{"compound": "LaScGa2O6", "space_group": "I-42m", "method": "SevenNet-l3i5 (machine-learned potential)", "softest optical mode frequency at q = 0 (negative if unstable) [cm-1]": -230.7}
{"compound": "CdZnS2", "space_group": "P-4m2", "system": "-1% uniaxial strain along [110]", "method": "Stillinger-Weber (force field)", "cell volume per atom [Å³/atom]": 22.1}
{"compound": "SnGe", "space_group": "R-3m", "system": "-4.5% biaxial strain in the (11-20) plane, other dimensions held", "method": "PET-OMat-S (machine-learned potential)", "total energy per atom referenced to zero strain [meV atom⁻¹]": 43.68, "mean in-plane stress (negative in compression) [GPa]": -5.526}
{"compound": "Pb8S2Se3Te3", "space_group": "Pmm2", "system": "+2% uniaxial strain along [001], other dimensions held", "method": "HSE06@PBE", "calculated direct band gap [eV]": 1.024}